monoclinic hafnium(IV) oxide, W$_{Hf}$–Si$_{Hf}$, net spin 0 μB at charge +2 and 1 μB at charge +1; HSE06 (remark: such energies were too low in their lab check); vertical photoluminescence energy for electron capture at charge +2: 1.62 eV; vertical photoionization energy for electron emission from charge state +1: 3.45 eV
SiO$_{2}$ (silicon(IV) oxide) (No. 136), rutile-type structure, in tension along [100], other stresses relaxed; PBEsol (remark: past the first instability in r2SCAN); σ$_{true}$ (tension, ε = 12.5%): 30.3 GPa; σ$_{true}$ (tension, ε = 15%): 33.0 GPa; σ$_{true}$ (tension, ε = 17.5%): 34.2 GPa; σ$_{true}$ (tension, ε = 20%): 34.9 GPa; σ$_{true}$ (tension, ε = 22.5%): 34.2 GPa; σ$_{true}$ (tension, ε = 25%): 33.6 GPa
β-Ga2O3 (C2/m), Na on Ga's site, on the Ga site with 6 O neighbours at a mean 2.00 Å, net spin 1 μB at charge +1 and 0 μB at charge 0; DD-r²SCAN (remark: the host also self-traps holes; such barriers missed their lab check, and real ones can be far lower); Marcus barrier for hole capture in charge state 0: 0.02 eV
silicon (100) surface in the 2×1 reconstruction with one hydrogen atom at each end of every dimer, etch step (*Si)2(*SiH)Si• + SF6(g) → (*Si)2(*SiH)SiF + SF5(g) (the dangling bond taking F from SF6), 1.18 nm² cell; RPBE//r²SCAN+rVV10 (remark: not checked against measurements); reactant adsorption energy (negative if bound): 0.18 eV; overall reaction energy (isolated reactants to isolated products): -1.77 eV; reaction energy ΔE$_{r}$ (free reactants to adsorbed products, desorption excluded): -1.70 eV; desorption energy of the gas-phase product: -0.07 eV